First-principles data

r²SCAN+rVV10 gives the etch step (*Ge)2(*GeF)SiF + HF(g) → (*Ge)(*GeF)SiF2 + *GeH (HF breaking the Si-Ge back bond) on Si0.5Ge0.5(100)-(2×1):F (one F per dimer atom) (cleavage of the 2.38 Å bond of the Si initially coordinated by F at 1.59 Å and Ge at 2.38, 2.38 and 2.46 Å, cell area 1.22 nm²) (remark: one random arrangement of the alloy) a Si-F distance at the transition state (a bond that the reaction forms) of 1.84 Å, a Ge-H distance at the transition state (a bond that the reaction forms) of 2.01 Å, a fluorine–hydrogen separation in the transition state for the bond that breaks of 1.05 angstrom, a silicon–germanium separation in the transition state for the bond that breaks of 2.88 angstrom and a TS imaginary frequency (lower bound) of 410 cm-1.
r²SCAN+rVV10 gives the etch step (*N)2(*NH)SiH + HF(g) + H2O(g) → (*N)2(*NH)SiF + H2(g) + H2O(g) (HF replacing H, with H2O as the proton's relay) on β-Si3N4(0001) with 6.0 NH2 and 6.0 NH per nm² (1.50 nm² cell) a Si-F distance at the transition state (a bond that the reaction forms) of 2.11 Å, a O-H distance at the transition state (a bond that the reaction forms) of 1.06 Å, a H-H distance at the transition state (a bond that the reaction forms) of 0.89 Å, a fluorine–hydrogen separation in the transition state for the bond that breaks of 1.37 angstrom, an oxygen–hydrogen separation in the transition state for the bond that breaks of 1.37 angstrom and a silicon–hydrogen separation in the transition state for the bond that breaks of 1.64 angstrom.
r²SCAN+rVV10 gives the etch step (*Si)3Si• + CH3F(g) → (*Si)3SiF + CH3(g) (the dangling bond taking F from CH3F) on Si(111) with one F on each top Si atom (surface unit cell of 1.15 nm²) (remark: its electronic state is in doubt) a Si-F separation at the saddle point (bond formed in the reaction) of 1.79 angstrom, an interatomic F-C distance in the activated complex (bond cleaved by the reaction) of 1.69 angstrom and a lower bound on the magnitude of the transition-state imaginary frequency of 830 cm-1.
r²SCAN+rVV10 gives the etch step (*O)2SiF2 + CF4(g) → (*O)SiF3 + *OCF3 (CF4 breaking the Si-O back bond) on amorphous SiO2 with 4.1 × 10¹⁴ F atoms/cm² (Si site with initial bond lengths Si-F 1.56, 1.58 Å and Si-O 1.60, 1.61 Å, breaking the 1.61 Å bond, 1.45 nm² cell) (remark: one patch of a glass that a learned potential made; one site of one small amorphous model; the surface is metastable, as it has a lower form) a Si-F distance at the transition state (a bond that the reaction forms) of 1.74 Å, a O-C distance at the transition state (a bond that the reaction forms) of 2.31 Å, a fluorine–carbon separation in the transition state for the bond that breaks of 2.26 angstrom, a silicon–oxygen separation in the transition state for the bond that breaks of 1.71 angstrom and a TS imaginary frequency (lower bound) of 213 cm-1.